amorphous SiO2 with 4.1×10¹⁴ OH/cm², HfCl4 adsorbed on a full inhibitor layer of butyltrihydroxysilane (bound by Si(nBu)(OH)3 + H* → SiC4H11O2* + H2O; 2.8 per nm²), less one molecule per cell,, surface cell area 1.45 nm² | r2SCAN+rVV10 (remark: not checked against measurements; one patch of a glass that a learned potential made; the slab has a lower form) | molecular adsorption energy (negative if bound): -1.66 eV